DFT results

| Compound | System | Method | Harmonic wavenumber for a supercell of 64 lattice sites with single-k-point sampling [1/cm] |
|---|---|---|---|
| germanium | Sb_Ge–Si_Ge pair, at the measured lattice, charge +1, C3v symmetry, local vibrational mode: the highest of 2, 2-fold degenerate | HSE06 | 398 |